{"compound": "Pb2Ge2S3Te3", "space_group": "Cm", "method": "DFT-LDA", "ΔEf [eV/atom]": -0.2}
{"compound": "Sb4Se3Te3", "space_group": "P2/m", "method": "r²SCAN+rVV10", "ΔEf [eV/atom]": -0.2}